DFT results

* MgNiP (P-6m2): DFT-PBEsol bulk modulus B 106 GPa
* Sn2GeSi5 (Pm): DFT-r2SCAN bulk modulus B 73 GPa
* As2TeSeCl2 (P-1): r2SCAN+D3(BJ) bulk modulus B 18 GPa
* NiZnGe (Pmmm): SevenNet-0 (machine-learned potential) bulk modulus B 113 GPa
* HgZnSn2Bi4 (I-4): DFT (LDA) bulk modulus B 42 GPa
* SrZnOS (P63mc): PET-MAD-S 1.6 (machine-learned potential) bulk modulus B 68 GPa
* NaInS2 (R3m): DFT-PBEsol bulk modulus B 51 GPa
* Li4Ag3AuS4 (C2/m): DFT-PBEsol bulk modulus B 43 GPa
* Cu2ZnI4 (I-42m): GFN1-xTB (tight binding) bulk modulus B 20 GPa
* Rb2PdF3I (Amm2): DFT-PBEsol bulk modulus B 21 GPa
* Mg2Sn4Te2SSe3 (Cm): MACE-MPA-0 (machine-learned potential) bulk modulus B 37 GPa
* Mo6Mn4CoPd (I4/mmm): DFT-PBEsol bulk modulus B 269 GPa
* RuZn3 (Pmmm): DFT-PBEsol bulk modulus B 145 GPa
* K2AlTlI6 (R3): DFT-PBEsol bulk modulus B 13 GPa
* Cu4AlSn (F-43m): DFT-PBEsol bulk modulus B 124 GPa
* Cr3MnSn2 (P4mm): HSE03 bulk modulus B 194 GPa